{"compound": "reaction W(C6H6)2(g) + 6 O2(g) → W(s) + C6H6(g) + 6 CO2(g) + 3 H2(g)", "method": "RPBE//rev-vdW-DF2", "remark": "this method missed its lab check, putting depositions too far uphill", "ΔEel for the reaction [eV]": -26.09, "thermodynamic driving force as ΔG of reaction at 200 °C, each gas at 1 bar [eV]": -28.13, "thermodynamic driving force as ΔG of reaction at 300 °C, each gas at 1 bar [eV]": -28.48, "thermodynamic driving force as ΔG of reaction at 400 °C, each gas at 1 bar [eV]": -28.85}
{"compound": "the reaction Ir(C2H4)2Cp(g) + 9/16 N2H4(g) → Ir(s) + 7/8 CpH(g) + 7/4 C2H4(g) + 9/8 HCN(g) + 15/16 H2(g)", "method": "rev-vdW-DF2", "remark": "this method missed its lab check, putting depositions too far uphill", "ΔEel for the reaction [eV]": 1.12, "thermodynamic driving force as ΔG of reaction at 200 °C, each gas at 1 bar [eV]": -1.54, "thermodynamic driving force as ΔG of reaction at 300 °C, each gas at 1 bar [eV]": -2.02, "thermodynamic driving force as ΔG of reaction at 400 °C, each gas at 1 bar [eV]": -2.49}
{"compound": "overall reaction 10 Ti(CH3)Cl3(g) + 2 SiHCl3(g) + 4 H2(g) ⟶ TiSi2(s) + 9 TiCl4(g) + 10 CH4(g)", "method": "optB88-vdW//rev-vdW-DF2", "remark": "this method missed its lab check, putting depositions too far uphill", "ΔEel for the reaction [eV]": -10.54, "thermodynamic driving force as ΔG of reaction at 200 °C, each gas at 1 bar [eV]": -10.13, "thermodynamic driving force as ΔG of reaction at 300 °C, each gas at 1 bar [eV]": -10.23, "thermodynamic driving force as ΔG of reaction at 400 °C, each gas at 1 bar [eV]": -10.29}
{"compound": "reaction Co(EtCp)2(g) + 2 SiH3N(CH3)2(g) → CoSi2(s) + 2 cyclo[C(CCH2)CHCHCHCH](g) + 2 CH3NCH2(g) + 7 H2(g)", "method": "rev-vdW-DF2", "remark": "this method missed its lab check, putting depositions too far uphill", "ΔEel for the reaction [eV]": 7.00, "thermodynamic driving force as ΔG of reaction at 200 °C, each gas at 1 bar [eV]": 0.79, "thermodynamic driving force as ΔG of reaction at 300 °C, each gas at 1 bar [eV]": -0.25, "thermodynamic driving force as ΔG of reaction at 400 °C, each gas at 1 bar [eV]": -1.30}